Computed values

AgCuS (space group Cmcm, orthorhombic) | LDA | E_f -0.15 eV/atom
ordered PbTe₀.₅S₀.₅ (space group R3̄m, rhombohedral) | PET-MAD-S 1.6 (machine-learned potential) | E_f -0.59 eV/atom
Ir₂NiSi₆ (space group Immm, orthorhombic) | PET-OMat-S (machine-learned potential) | E_f -0.46 eV/atom
ordered Ga₀.₈Al₀.₂As₀.₄P₀.₄Sb₀.₂ (space group Cm, monoclinic) | SevenNet-l3i5 (machine-learned potential) | E_f -0.35 eV/atom
ordered Zn₀.₆Cd₀.₄S₀.₆Se₀.₄ (space group Cm, monoclinic) | PBE+D3 (remark: doubtful: it includes the strain energy of another functional's geometry) | E_f -0.73 eV/atom
monoclinic MgWO₄ | PBE | E_f -2.45 eV/atom; vs experimental value: formation enthalpy -366.3 kcal/mol, or -2.647 eV/atom (298 K)
YNbN₂S (space group P6̄m2, hexagonal) | PBE (remark: doubtful: it includes the strain energy of another functional's geometry) | E_f -1.37 eV/atom
MnPtS₄, two-dimensional crystal | LDA (remark: doubtful: it includes the strain energy of another functional's geometry) | E_f -0.45 eV/atom
HfZr5N6 (space group C2/m) | PBEsol | E_f -1.98 eV/atom
ThGeTe (space group I4/mmm, tetragonal) | rev-vdW-DF2 (remark: doubtful: it includes the strain energy of another functional's geometry) | E_f -1.05 eV/atom
HfVSe₄ (space group P2/m, monoclinic) | PET-OMat-S (machine-learned potential) (remark: doubtful: it includes the strain energy of another functional's geometry) | E_f -0.94 eV/atom
PdNiGe₂ (space group Pmc2₁, orthorhombic) | PBEsol | E_f -0.43 eV/atom
tetragonal BaPbO₃ (space group I4/mcm, tetragonal) | SevenNet-l3i5+D3(BJ) (machine-learned potential) | E_f -1.80 eV/atom
ordered Hf₀.₅Ti₀.₅SSe (space group Pm, monoclinic), two-dimensional crystal, 1 layer thick | rev-vdW-DF2 | E_f -1.38 eV/atom
ordered In₀.₄Ga₀.₄Al₀.₂As₀.₈P₀.₂ (space group Cm, monoclinic) | SevenNet-l3i5 (machine-learned potential) | E_f -0.34 eV/atom
TiVNb₂O₈ (space group Immm, orthorhombic) | PBE | E_f -2.63 eV/atom